Calculated properties

Formula	Symmetry	Case	Method	Remark	Result
S at the coincidence interface of Mo(110) with N-terminated WC-type TaN(0001)	-	one solute atom per 1.05 nm², matched at 15:14 surface cells, rotated by 0.4°, TaN strained by 1.4% and -0.7%	r²SCAN	this method missed its lab check; an idealized interface, with no sites tried inside the TaN; the fracture surfaces are metastable; the host has moments that may be an artifact	Rice-Wang change in work of separation per solute atom, solute on the TaN fracture surface (negative if embrittling) -1.89 eV; ΔW_sep/A, solute on the TaN fracture surface -0.29 J/m²
HfSiO4	I4_1/amd, #141	Ti–Al defect pair (TiHf–AlSi), charge 0, spin 1/2, about Cs symmetry, nucleus: O with 1 Si at 1.63 Å and 2 Hf at 2.11 to 2.29 Å, 2.85 Å from the atom with the most spin, mean of 2 alike	DD-PBE0 on HSE06 geometries	-	¹⁷O hyperfine coupling (Axx + Ayy + Azz)/3 -3.33 MHz; A_dip(¹⁷O) (A∥ = A_iso + 2A_dip) -3.50 MHz; Voronoi spin population of the atom 0.017 electrons
first transition state in the aqueous oxidation of the Si-H bond of SiH2(CH3)-H (a cluster model of hydrogen-rich SiC or SiCO) by peracetic acid	-	3 further explicit waters, etchant at 1 mol/L, multistep oxidation; at this point: Si-O forms	ωB97M-V/SMD//B3LYP-D4	-	Wiberg bond index of the Si–H bond to the leaving group 0.93; partial charge on the central Si from IAO population analysis 0.84 e; q_IAO(leaving H) -0.17 e; Si-O Wiberg bond order (forming bond) 0.14
amorphous In-Ga mixed oxide with a molar In-to-Ga ratio of 1:5	-	O atom (bonded to 1 In and 2 Ga; 3.19 Å from the defect) at an O vacancy holding one H (charge -1; as H on metal; the missing O was bonded to 1 In and 2 Ga; nearest metals Ga at 1.4 Å, Ga at 1.6 Å, In at 2.4 Å, Ga at 2.8 Å and Ga at 3.4 Å)	LAK on r²SCAN geometries	such values missed their lab check; a learned potential made the glass; metals trap two of the electrons, and in HSE06 such forms are almost never as stable as charge +1	¹⁷O quadrupolar coupling constant C_Q 5.39 MHz
H-terminated Ge(100)-(2×1) (one H per dimer atom)	-	etch step (*Ge)2(*GeH)GeH + H2O(g) → (*Ge)2GeH(OH) + *GeH2 (H2O breaking the Ge-Ge dimer bond), supercell cross-section 1.28 nm²	r²SCAN+rVV10	-	zero-point contribution to the activation barrier measured from the adsorbed reactant 0.00 eV; ZPE(adsorbed reactant state) − ZPE(separated reactants) 0.04 eV
(110) surface of ZnF2	-	reaction Zn(OiPr)* + F* → Zn vacancy + ZnF(OiPr)(g) at a top Zn atom (originally bonded to 5 F), 1.65 nm^2 surface supercell	r²SCAN+rVV10	not checked against measurements	ΔE_des of the etch product 4.62 eV
4H-SiC	-	C–Cl defect pair (C_i–Cl_C), h configuration on the C sublattice, M(q = 0) = 1 μ_B, M(q = -1) = 0 μ_B	HISS	it has rearranged away from the named sites; such barriers missed their lab check, and real ones can be far lower	height of the crossing point above the initial-state minimum in the configuration coordinate diagram, electron capture at q = 0 0.01 eV; Marcus barrier for conduction-band electron capture by the 0 charge state 0.01 eV
a 4-atom Mn cluster on bare MgO(100)	-	unreacted with the surface	r²SCAN+rVV10	this method missed its lab check	heaped or upright minus flat-lying energy difference -0.03 eV